DFT results

interstitial O at the (11-21)[1-100] symmetric tilt grain boundary in hcp Ti (GB area per O atom 0.25 nm², pulled perpendicular to the GB at 0 K with Poisson contraction suppressed, GBs spaced 13 Å apart in a 36-site bicrystal of minimum transverse size 5.1 Å) was studied in r2SCAN (remark: not checked against measurements; a lower structure of the boundary may exist; the cell's two boundaries interact; the boundary hardly binds this guest, so it's unlikely to reach this coverage), where its last normal stress before it first gives way equals 12.0 GPa.